{"compound": "Al–Y–Si–O glass (20.7 at.% Al, 9.2 at.% Y, 8.4 at.% Si and 61.7 at.% O)", "method": "r2SCAN+rVV10", "remark": "a learned potential made the glass", "specific heat capacity in the harmonic approximation at 500 K [J g⁻¹ K⁻¹]": 0.804, "specific heat capacity in the harmonic approximation at 600 K [J g⁻¹ K⁻¹]": 0.845}
{"compound": "Zr–Sc–O–N glass (34.1 at.% Zr, 5.1 at.% Sc, 31 at.% O and 29.8 at.% N)", "method": "r2SCAN+rVV10", "remark": "a learned potential made the glass", "specific heat capacity in the harmonic approximation at 500 K [J g⁻¹ K⁻¹]": 0.525, "specific heat capacity in the harmonic approximation at 600 K [J g⁻¹ K⁻¹]": 0.542}
{"compound": "Co9P glass", "method": "DFT-r2SCAN", "remark": "a learned potential made the glass; some cells are partly ordered", "specific heat capacity in the harmonic approximation at 100 K [J g⁻¹ K⁻¹]": 0.237, "specific heat capacity in the harmonic approximation at 150 K [J g⁻¹ K⁻¹]": 0.322, "specific heat capacity in the harmonic approximation at 200 K [J g⁻¹ K⁻¹]": 0.366, "specific heat capacity in the harmonic approximation at 250 K [J g⁻¹ K⁻¹]": 0.391, "specific heat capacity in the harmonic approximation at 300 K [J g⁻¹ K⁻¹]": 0.406, "specific heat capacity in the harmonic approximation at 400 K [J g⁻¹ K⁻¹]": 0.422}
{"compound": "amorphous W69Y31", "method": "DFT-r2SCAN", "remark": "a learned potential made the glass", "specific heat capacity in the harmonic approximation at 100 K [J g⁻¹ K⁻¹]": 0.122, "specific heat capacity in the harmonic approximation at 150 K [J g⁻¹ K⁻¹]": 0.141, "specific heat capacity in the harmonic approximation at 200 K [J g⁻¹ K⁻¹]": 0.150, "specific heat capacity in the harmonic approximation at 250 K [J g⁻¹ K⁻¹]": 0.154, "specific heat capacity in the harmonic approximation at 300 K [J g⁻¹ K⁻¹]": 0.156, "specific heat capacity in the harmonic approximation at 400 K [J g⁻¹ K⁻¹]": 0.158}
{"compound": "CaZrMgP glass (atomic ratio Ca:Zr:Mg:P = 70:20:5:5)", "method": "DFT-r2SCAN", "remark": "a learned potential made the glass; the alloy has partly unmixed", "specific heat capacity in the harmonic approximation at 500 K [J g⁻¹ K⁻¹]": 0.501, "specific heat capacity in the harmonic approximation at 600 K [J g⁻¹ K⁻¹]": 0.503}
{"compound": "GeSbTe glass (atomic ratio Ge:Sb:Te = 8:36:56)", "method": "r2SCAN+rVV10", "remark": "a learned potential made the glass", "specific heat capacity in the harmonic approximation at 100 K [J g⁻¹ K⁻¹]": 0.172, "specific heat capacity in the harmonic approximation at 150 K [J g⁻¹ K⁻¹]": 0.189, "specific heat capacity in the harmonic approximation at 200 K [J g⁻¹ K⁻¹]": 0.196, "specific heat capacity in the harmonic approximation at 250 K [J g⁻¹ K⁻¹]": 0.200, "specific heat capacity in the harmonic approximation at 300 K [J g⁻¹ K⁻¹]": 0.201, "specific heat capacity in the harmonic approximation at 400 K [J g⁻¹ K⁻¹]": 0.203}
{"compound": "SiN:H glass (44 at.% Si, 23 at.% N and 33 at.% H, mass density 2.417 g cm⁻³)", "method": "r2SCAN+rVV10", "remark": "a learned potential made the glass", "specific heat capacity in the harmonic approximation at 500 K [J g⁻¹ K⁻¹]": 1.12, "specific heat capacity in the harmonic approximation at 600 K [J g⁻¹ K⁻¹]": 1.21}
{"compound": "Al–Hf–La–O–N glass (29 at.% Al, 7.4 at.% Hf, 6.9 at.% La, 32.9 at.% O and 23.8 at.% N)", "method": "r2SCAN+rVV10", "remark": "a learned potential made the glass", "specific heat capacity in the harmonic approximation at 500 K [J g⁻¹ K⁻¹]": 0.546, "specific heat capacity in the harmonic approximation at 600 K [J g⁻¹ K⁻¹]": 0.570}
{"compound": "In–Sn–Si–O glass (17 at.% In, 11.2 at.% Sn, 8 at.% Si and 63.8 at.% O)", "method": "r2SCAN+rVV10", "remark": "a learned potential made the glass", "specific heat capacity in the harmonic approximation at 100 K [J g⁻¹ K⁻¹]": 0.173, "specific heat capacity in the harmonic approximation at 150 K [J g⁻¹ K⁻¹]": 0.253, "specific heat capacity in the harmonic approximation at 200 K [J g⁻¹ K⁻¹]": 0.317, "specific heat capacity in the harmonic approximation at 250 K [J g⁻¹ K⁻¹]": 0.365, "specific heat capacity in the harmonic approximation at 300 K [J g⁻¹ K⁻¹]": 0.402, "specific heat capacity in the harmonic approximation at 400 K [J g⁻¹ K⁻¹]": 0.451}
{"compound": "Ga–Sn–Hf–O glass (22.6 at.% Ga, 10.8 at.% Sn, 3.7 at.% Hf and 62.9 at.% O)", "method": "r2SCAN+rVV10", "remark": "a learned potential made the glass", "specific heat capacity in the harmonic approximation at 100 K [J g⁻¹ K⁻¹]": 0.167, "specific heat capacity in the harmonic approximation at 150 K [J g⁻¹ K⁻¹]": 0.253, "specific heat capacity in the harmonic approximation at 200 K [J g⁻¹ K⁻¹]": 0.321, "specific heat capacity in the harmonic approximation at 250 K [J g⁻¹ K⁻¹]": 0.373, "specific heat capacity in the harmonic approximation at 300 K [J g⁻¹ K⁻¹]": 0.411, "specific heat capacity in the harmonic approximation at 400 K [J g⁻¹ K⁻¹]": 0.460}
{"compound": "Sb2S3 glass", "method": "r2SCAN+rVV10", "remark": "a learned potential made the glass", "specific heat capacity in the harmonic approximation at 500 K [J g⁻¹ K⁻¹]": 0.357, "specific heat capacity in the harmonic approximation at 600 K [J g⁻¹ K⁻¹]": 0.360}
{"compound": "amorphous P15Te50S35", "method": "r2SCAN+rVV10", "remark": "a learned potential made the glass", "specific heat capacity in the harmonic approximation at 100 K [J g⁻¹ K⁻¹]": 0.207, "specific heat capacity in the harmonic approximation at 150 K [J g⁻¹ K⁻¹]": 0.243, "specific heat capacity in the harmonic approximation at 200 K [J g⁻¹ K⁻¹]": 0.264, "specific heat capacity in the harmonic approximation at 250 K [J g⁻¹ K⁻¹]": 0.278, "specific heat capacity in the harmonic approximation at 300 K [J g⁻¹ K⁻¹]": 0.287, "specific heat capacity in the harmonic approximation at 400 K [J g⁻¹ K⁻¹]": 0.297}
{"compound": "Zr–La–Hf–O glass (19 at.% Zr, 10.9 at.% La, 5.3 at.% Hf and 64.9 at.% O)", "method": "r2SCAN+rVV10", "remark": "a learned potential made the glass", "specific heat capacity in the harmonic approximation at 500 K [J g⁻¹ K⁻¹]": 0.434, "specific heat capacity in the harmonic approximation at 600 K [J g⁻¹ K⁻¹]": 0.446}
{"compound": "GeSiSbSe glass (atomic ratio Ge:Si:Sb:Se = 20:16:7:57)", "method": "r2SCAN+rVV10", "remark": "a learned potential made the glass", "specific heat capacity in the harmonic approximation at 500 K [J g⁻¹ K⁻¹]": 0.334, "specific heat capacity in the harmonic approximation at 600 K [J g⁻¹ K⁻¹]": 0.337}
{"compound": "GeTeS glass (atomic ratio Ge:Te:S = 19:43:38)", "method": "r2SCAN+rVV10", "remark": "a learned potential made the glass; the alloy has partly unmixed", "specific heat capacity in the harmonic approximation at 100 K [J g⁻¹ K⁻¹]": 0.201, "specific heat capacity in the harmonic approximation at 150 K [J g⁻¹ K⁻¹]": 0.241, "specific heat capacity in the harmonic approximation at 200 K [J g⁻¹ K⁻¹]": 0.264, "specific heat capacity in the harmonic approximation at 250 K [J g⁻¹ K⁻¹]": 0.277, "specific heat capacity in the harmonic approximation at 300 K [J g⁻¹ K⁻¹]": 0.286, "specific heat capacity in the harmonic approximation at 400 K [J g⁻¹ K⁻¹]": 0.295}
{"compound": "FeCoB glass (atomic ratio Fe:Co:B = 37:31:32)", "method": "DFT-r2SCAN", "remark": "a learned potential made the glass", "specific heat capacity in the harmonic approximation at 100 K [J g⁻¹ K⁻¹]": 0.224, "specific heat capacity in the harmonic approximation at 150 K [J g⁻¹ K⁻¹]": 0.332, "specific heat capacity in the harmonic approximation at 200 K [J g⁻¹ K⁻¹]": 0.402, "specific heat capacity in the harmonic approximation at 250 K [J g⁻¹ K⁻¹]": 0.450, "specific heat capacity in the harmonic approximation at 300 K [J g⁻¹ K⁻¹]": 0.482, "specific heat capacity in the harmonic approximation at 400 K [J g⁻¹ K⁻¹]": 0.521}